DFT results

TaNb2W2Mo, (100) film, about 10 Å thick (on the ordered crystal's own axes), with Ti for the outermost Mo by BLYP => mean density of states in a window of roughly ±0.2 eV centred on EF 1.215 states/eV per atom
Ni₄Ag₃In₃ in P-3m1, trigonal by LDA => mean density of states in a window of roughly ±0.4 eV centred on EF 0.588 states/eV per atom
CoPt3 in Pm-3m, Nb substituting for Co, 11.1% Nb by GGA-PBEsol => cell parameter a 3.846 Å, average distance from the dopant site to its 12 nearest neighbors 2.735 Å, relative change in volume per atom 1.177 %
MnAu₃(100) in I4/mmm, tetragonal, film 6.0 angstroms in thickness by BEEF-vdW => computed bandgap energy 0.00 eV
ordered Ta₀.₅Nb₀.₅Mo₀.₅W₀.₅Se₄ in Pm, monoclinic by HSE06+D3(BJ) (remark: doubtful: the cells may differ in a second way, such as a distortion that only some of them made, so their differences needn't come from the stated change) => mean density of states in a window of roughly ±0.4 eV centred on EF 0.268 states/eV per atom
Ag₅Cu₂ in C2/m, monoclinic by GGA-PBEsol => atomic volume 15.2 Å³ per atom
TaSi₄C₅ in P3m1, trigonal by WC => mean density of states in a window of roughly ±0.4 eV centred on EF 0.209 states/eV per atom
SnGe in P63mc, (10-10) surface, 7.5 Å film, hydrogen-capped by r²SCAN => electron affinity 3.60 eV
YPd₂Ga(100) in Pnma, orthorhombic, film 7.3 angstroms in thickness by HSE => WF 4.24 eV
ordered Cd₀.₂Zn₀.₈O in I-4m2, tetragonal, Cu_Zn (site 1 of 2), 1/20 substitution by r²SCAN => substitution energy E_sub 2.50 eV
La4Y6Pd3Pt in P1 by GGA-PBEsol => atomic volume 27.0 Å³ per atom
In5Ga2Sn4 in C2/m, neutral Sn vacancy (8-fold site), 33-atom cell, from the pure elements by GGA-PBEsol => formation energy 0.38 eV